Calculated properties

Calculations on Al(CH3)2Cl adsorbed on Al-terminated RuAl(100) precovered with 1.9 tmm per nm² (1.07 nm² cell, tmm: trimethylenemethane) with rev-vdW-DF2 yield a shortest adsorbate-surface Al-Al bond length of 2.58 Å, a shortest adsorbate-to-substrate Al–Ru bond distance of 2.61 Å, a shortest adsorbate-to-substrate C–Al bond distance of 2.25 Å, a shortest adsorbate-to-substrate Cl–Al bond distance of 2.38 Å, a largest Al-C bond length inside the adsorbate of 2.13 Å and an intramolecular Al–Cl bond length of the adsorbed species of 2.37 Å.
Calculations on AlH(dmap) adsorbed on Al/Cu-terminated η2-CuAl(001) (axes b < c < a) (dmap: 1-dimethylamino-2-propoxide) with rev-vdW-DF2 yield a shortest adsorbate-surface Al-Al bond length of 2.54 Å, a shortest adsorbate-to-substrate Al–Cu bond distance of 2.71 Å, a shortest adsorbate-to-substrate O–Al bond distance of 1.88 Å, a shortest adsorbate-to-substrate H–Al bond distance of 1.73 Å, a longest C–C bond in the adsorbed species of 1.53 Å and an intramolecular Al–O bond length of the adsorbed species of 1.91 Å.
With rev-vdW-DF2, we obtain for AlH2(CH3O) on Al-terminated D0₂₃-ZrAl3(110) a shortest adsorbate-surface Al-Al bond length of 2.71 Å, a shortest adsorbate-to-substrate Al–Zr bond distance of 2.90 Å, a shortest adsorbate-to-substrate O–Al bond distance of 1.89 Å, a shortest adsorbate-to-substrate H–Al bond distance of 1.74 Å, an intramolecular C–H bond length of the adsorbed species of 1.10 Å and an intramolecular Al–O bond length of the adsorbed species of 1.87 Å.
Calculations on Al(dmap)Cl adsorbed on Al-terminated Ni2Al3(10-11) (dmap: 1-dimethylamino-2-propoxide) with rev-vdW-DF2 yield a shortest adsorbate-surface Al-Al bond length of 2.51 Å, a shortest adsorbate-to-substrate O–Al bond distance of 1.93 Å, a longest C–C bond in the adsorbed species of 1.53 Å, an intramolecular Al–O bond length of the adsorbed species of 1.87 Å, an intramolecular C–O bond length of the adsorbed species of 1.45 Å and an intramolecular Al–N bond length of the adsorbed species of 2.08 Å.
Calculations on Al(N(CH3)2)F2 adsorbed on Al-terminated NiAl(100) with rev-vdW-DF2 yield a shortest adsorbate-surface Al-Al bond length of 2.51 Å, a shortest adsorbate-to-substrate N–Al bond distance of 2.02 Å, a shortest adsorbate-to-substrate F–Al bond distance of 1.87 Å, an intramolecular Al–N bond length of the adsorbed species of 1.99 Å, a largest C-N bond length inside the adsorbate of 1.49 Å and a largest Al-F bond length inside the adsorbate of 1.87 Å.